r2SCAN+rVV10 run on ZrSe2 on MoTeS finished: interlayer adhesion energy = 15.7 meV/Å², van der Waals gap = 3.35 Å, interface dipole potential step = -0.00260 eV
r2SCAN+rVV10 run on 1L-PtSTe/1L-PtTe2 finished: interlayer adhesion energy = 14.8 meV/Å², van der Waals gap = 3.76 Å, interface dipole potential step = -0.118 eV
r2SCAN+rVV10 run on MoO3 on PdSe2 (remark: unreliable, as it has next to no gap) finished: interlayer adhesion energy = 11.8 meV/Å², van der Waals gap = 2.87 Å, interface dipole potential step = 1.31 eV
r2SCAN+rVV10 run on 1L-In2Se3-oct/1L-HfNI (remark: unreliable, as it has next to no gap) finished: interlayer adhesion energy = 15.1 meV/Å², van der Waals gap = 3.64 Å
r2SCAN+rVV10 run on 1L-PtTeS/1L-MoTeS finished: interlayer adhesion energy = 16.9 meV/Å², van der Waals gap = 3.22 Å, interface dipole potential step = 0.124 eV
r2SCAN+rVV10 run on 1L-ZrS2/1L-MoS2 finished: interlayer adhesion energy = 15.6 meV/Å², van der Waals gap = 3.31 Å, interface dipole potential step = 0.0391 eV
r2SCAN+rVV10 run on 1L-ZrSSe/1L-PtTeSe finished: interlayer adhesion energy = 14.5 meV/Å², van der Waals gap = 3.37 Å, interface dipole potential step = 0.0422 eV
r2SCAN+rVV10 run on 1L-ZrS2/1L-HfSe2 finished: interlayer adhesion energy = 13.7 meV/Å², van der Waals gap = 3.35 Å, interface dipole potential step = 0.0377 eV
r2SCAN+rVV10 run on 1L-BiTeCl/1L-TiNBr finished: interlayer adhesion energy = 9.41 meV/Å², van der Waals gap = 3.35 Å, interface dipole potential step = 0.00440 eV
r2SCAN+rVV10 run on 1L-PtO2/1L-MoSi2N4 finished: interlayer adhesion energy = 20.2 meV/Å², van der Waals gap = 2.85 Å, interface dipole potential step = 0.146 eV
r2SCAN+rVV10 run on 1L-PtTeS/1L-HfSe2 finished: interlayer adhesion energy = 14.7 meV/Å², van der Waals gap = 3.30 Å, interface dipole potential step = 0.132 eV
r2SCAN+rVV10 run on 1L-ZrSe2/1L-MoSeS finished: interlayer adhesion energy = 15.6 meV/Å², van der Waals gap = 3.41 Å, interface dipole potential step = 0.0155 eV